First-principles data

When Mn2Co2IrPtGa2 in P-4m2 is calculated with DFT-r2SCAN, the volume dependence of the magnetic moment, ∂ln m/∂ln V is 0.62 and the incompressibility K is 189 GPa.
We ran DFT-r2SCAN on Sr2Pd3O8 in R-3m and found that its first-order pressure coefficient of the electronic gap is -3.8 meV/GPa, its calculated dE_g/d ln V is 0.45 eV, its calculated change in the smallest direct energy gap per unit volumetric strain is -0.07 eV and its incompressibility K is 119 GPa.
We ran DFT-r2SCAN on Na(H3PO4)(H2PO4) in P21/c and found that its effective mass of electrons is 0.55 m_e.
When CuZnGaSe3 in Cm is calculated with r2SCAN shifted to the HSE06 gap, the refractive index at 589 nm for light polarized along b is 2.82, the refractive index n at 53° from [100] (λ = 589 nm) is 3.00 and the RI at 589 nm (28° from the c axis) is 3.06.